First-principles data

Formula	Case	Method	Remark	Reaction energy per molecule relative to the uncoated surface and gas-phase molecules (negative = favorable) [eV]	Reaction energy per unit area relative to the uncoated surface and gas-phase molecules (negative = favorable) [eV/nm²]
pristine (0001) surface of hexagonal La2O3	ordered monolayer of the sulfonic acid C8H18O3S (R-SO3H → RSO3* + H*, R = octyl, H* on a surface anion), 2.99 molecules/nm², 2 per cell	rev-vdW-DF2	not checked against measurements; includes a rearrangement of the surface	-3.12	-9.4